At the r²SCAN+rVV10 level, the reaction O-SiHCl2* + OH → O-SiCl2* + H2O (hydrogen abstraction by a radical; following O-H* + SiHCl3 → O-SiHCl2* + HCl; the grafted Si is bonded to one O of the surface) on α-cristobalite SiO2(101) slab with 4.9 single Si–OH groups per square nanometer of surface (simulation cell of area 1.63 nm²) (remark: not checked against measurements) shows a reaction energy from separated reactants to separated products of -1.20 eV, a relative energy of the adsorbed product state before desorption (separated reactants = 0) of -1.63 eV and a gaseous product desorption energy of 0.43 eV.
At the RPBE//rev-vdW-DF2 level, the surface reaction Al(CH3)2F_ads → Al(CH3)F_ads + CH3_ads on Ni2Al3(10-11), Al termination (remark: this method puts whole depositions too far uphill) shows a reaction energy for separately adsorbed reactants and products of -0.23 eV.
At the rev-vdW-DF2 level, the step from cyclo[C(C(CH2)(CH3))CHCHC(CH3)(O)CHCH]* and O* (initial state) to cyclo[C(C(CH)(CH3))CHCHC(CH3)(O)CHCH]* and OH* (final state) on the Ru(10-11) facet (remark: not checked against measurements) shows a reaction energy for separately adsorbed reactants and products of 0.36 eV.
At the r²SCAN+rVV10//rev-vdW-DF2 level, dissociation of adsorbed CH3NH2 into CH2NH2* and H* on Si-terminated Mo5Si3(110) (remark: not checked against measurements) shows a reaction energy for separately adsorbed reactants and products of -0.18 eV.
At the optB88-vdW//rev-vdW-DF2 level, cyclo[C(O)CCHCHCHCH]_ads → cyclo[CCCHCHCHCH]_ads + O_ads at the iridium (100) surface (remark: not checked against measurements) shows a reaction energy for separately adsorbed reactants and products of -0.54 eV.
At the r²SCAN+rVV10//rev-vdW-DF2 level, the reaction CH3OH* → CH3O* + H* on Rh(111) precovered with 1.9 acac per nm² (1.57 nm² cell, acac: acetylacetonate) (remark: not checked against measurements; the slab's lower magnetic state isn't used) shows a reaction energy for separately adsorbed reactants and products of 0.14 eV.
At the HSE06-D3(BJ)//r²SCAN+rVV10 level, the etch step *Zn + *OH + HCl(g) + H2O(g) → *Zn-Cl + H2O(g) + H2O(g) (HCl turning OH into H2O, with H2O as the proton's relay) on hydroxylated wurtzite ZnO(0001) slab with 5.6 bridging OH per square nanometre (in-plane cell area of 1.08 nm²) (remark: not checked against measurements; other bonds change too; the polar slab has an unscreened field) shows a relative energy of the adsorbed product state (separated reactants = 0) of -3.61 eV.
At the r²SCAN+rVV10//rev-vdW-DF2 level, the reaction Al(N(CH3)2)(Me-amd)* → Al(Me-amd)* + N(CH3)2* on Al-terminated NiAl(100) (Me-amd: N,N'-dimethylacetamidinate) (remark: this method puts whole depositions too far uphill) shows a reaction energy for separately adsorbed reactants and products of -0.14 eV.
At the rev-vdW-DF2 level, the reaction Co(acac)3* + H* → Co(acac)2* + Hacac* on Co/Si-terminated CoSi2(110) (Hacac: acetylacetone (enol), acac: acetylacetonate) (remark: this method puts whole depositions too far uphill) shows a reaction energy for separately adsorbed reactants and products of -1.74 eV.
According to rev-vdW-DF2, the reaction Mo((CH3)3CN)2(NH3)* → Mo((CH3)3CNH)((CH3)3CN)(NH2)* on Mo/N-terminated β-Mo2N(001) (remark: this method puts whole depositions too far uphill; the program warned about an electronic state) has a reaction energy for separately adsorbed reactants and products of -0.54 eV.
According to r²SCAN on r²SCAN+rVV10 geometries, the reaction Si-O + H2 → Si-H + H-O of one molecule with one Si-O bond in amorphous Si4O5N2 network (attack at Si bearing 2 O and 2 N, leaving O 2-fold coordinated by Si with a 91° bond angle, one 1.65 Å bond chosen for low TS and product energies) (remark: the same calculation in r2SCAN+rVV10 missed its lab check on reaction energies; a learned potential made the glass) has a reaction energy ΔE referenced to the isolated molecule and the bare glass, negative if favorable of -0.08 eV.
At the optB88-vdW//rev-vdW-DF2 level, the reaction Al(C2H5)* + H* → Al* + C2H6* on Al/Cu-terminated θ-CuAl2(101) (remark: this method puts whole depositions too far uphill) shows a reaction energy for separately adsorbed reactants and products of -0.13 eV.
At the HSE06-D3(BJ)//r²SCAN+rVV10 level, the etch step (*N)2SiF2 + HCl(g) + H2O(g) → (*N)SiClF2 + *NH + H2O(g) (HCl breaking the Si-N back bond, with H2O as the proton's relay; once the site has reacted with 1 HF; the site also has a dative bond to *NH2) on NH2/NH-terminated β-Si3N4(0001) (6.0 NH2/nm², 6.0 NH/nm²) (in-plane cell area of 1.50 nm²) (remark: not checked against measurements) shows a reaction energy from separated reactants to separated products of 0.00 eV.
According to r²SCAN+rVV10//rev-vdW-DF2, the reaction Al(CH3CH(CH2)CH3)2Cl* → Al(CH3CH(CH2)CH3)2* + Cl* on Al-terminated D023-ZrAl3(110) (remark: this method puts whole depositions too far uphill) has a reaction energy for separately adsorbed reactants and products of -0.09 eV.
At the rev-vdW-DF2//r²SCAN+rVV10 level, the reaction OH* + aniline → NHPh* + H2O (surface group's replacement) on amorphous InGaZnO4 with 6.9 OH per nm² (1.16 nm² cell) (remark: not checked against measurements; one patch of a glass that a learned potential made; other bonds change too) shows a reaction energy from separated reactants to separated products of 0.33 eV and a gaseous product desorption energy of 0.93 eV.
At the optB88-vdW//rev-vdW-DF2 level, the elementary step CpH* → (Cp)* + H* over Pt(111) (remark: not checked against measurements) shows a reaction energy for separately adsorbed reactants and products of -0.06 eV.